With WC, we obtain for TiRuO3 (R-3) (remark: doubtful: the gap is so narrow that the bands may be crossed or inverted) a calculated E<sub>g</sub>^dir of 0.402 eV.
Calculations on tetragonal Ir<sub>2</sub>NbRh (No. 123) with HSE06 yield a θ<sub>D</sub>^el of 488.2 K.